1. C2 O1 Ti6 (space group P4_2/mnm, no. 136), (001) facet, 18.3 Å film: HSE06 calculated VBM–CBM gap 0.00 eV
2. Cr1 Mo1 V2 (space group P4/mmm, no. 123), (110) facet, 6.3 Å film: r2SCAN average DOS within approximately ±0.2 eV of the Fermi level 1.197 states/eV per atom
3. Rh3Ga4 (space group R-3m), Au substituting for Rh (14-fold site), 1 in 12: OFR2 average DOS within approximately ±0.4 eV of the Fermi level 0.396 states/eV per atom
4. Ca5 Ir3 O12 (space group P-62m, no. 189), Hf atom occupying an Ir lattice site (HfIr), 1 in 6: SCAN (remark: doubtful: it includes the strain energy of another functional's geometry) substitutional energy -7.97 eV
5. ordered InP0.75As0.25 (space group P3m1, no. 156), Zn atom occupying an In lattice site (ZnIn) (site 4 of 8), 1 in 24: r2SCAN+D3(BJ)-ATM calculated max. energy gap near EF 0.660 eV, calculated HOMO-LUMO energy gap ΔEHL 0.000 eV
6. Au1 La2 Rh2 (space group P4/mbm, no. 127), (100) facet, 11.1 Å film: HSEsol+SOC workfunction 2.78 eV
7. InGaTe2 (space group P3m1), Tl substituting for In (site 1 of 4), 25% Tl: HSE06+D3 calculated max. energy gap near EF 0.717 eV, calculated HOMO-LUMO energy gap ΔEHL 0.717 eV
8. Al3 Cu1 Ru2 (space group P4/mmm, no. 123): PET-MAD-S 1.6 (machine-learned potential) E_f -0.64 eV/atom
9. Na2 Sb1 Sc1 Te4 (space group P2/m, no. 10), neutral Na vacancy (VNa) (site 1 of 2), 32-atom cell, from the pure elements: PBEsol energy of formation 1.94 eV
10. LaIrPtGa2 (space group Cmme), Zn substituting for Ga (5-fold site), 1 in 12: r2SCAN substitutional energy 0.90 eV
11. Pd5 V4 (space group I4/mmm, no. 139), (001) facet, 5.5 Å film: HISS average DOS within approximately ±0.2 eV of the Fermi level 0.481 states/eV per atom
12. C2 Sc5 Y1 (space group C2/m, no. 12): PBEsol (remark: doubtful: it relaxed to a cell whose proportions differ from the given one's by over 8%) atomic volume 19.7 Å³/atom
13. CaPdO3 (space group Cmcm), neutral Pd-on-Ca antisite, 30-atom cell: GW (G0W0@r2SCAN) calculated max. energy gap near EF 1.206 eV, calculated HOMO-LUMO energy gap ΔEHL 1.206 eV
14. Au6 Ca2 Sb1 (space group P-3m1, no. 164): PBEsol stiffness matrix element C33 123.3 GPa, stiffness matrix element C44 31.01 GPa, VRH Poisson's ratio 0.420, polycrystalline longitudinal sound velocity 3.061 km s⁻¹, polycrystalline transverse sound velocity 1.134 km s⁻¹, ΘD (elastic) 138.5 K
15. ordered LaSi0.125Ge0.875 (space group Cm, no. 8): PBEsol E_f -0.85 eV/atom
16. Bi1 Ca1 Cu1 (space group Pnma, no. 62): LDA (VWN) calculated HOMO-LUMO energy gap ΔEHL 0.000 eV